Simulation summary

DFT (PBEsol) predicts that rutile tungsten dioxide(001) surface (5.3 Å thin film) has a mean distance to the closest neighbouring atom of 1.907 Å, a separation of the film's two opposite outermost atomic planes of 3.897 Å and a separation of the closest pair of atoms of 1.890 Å. DFT (r2SCAN) predicts that Lu2Zn17 intermetallic (R-3m, #166) has a DOS within ~0.4 eV of E_F of 0.212 states/eV per atom.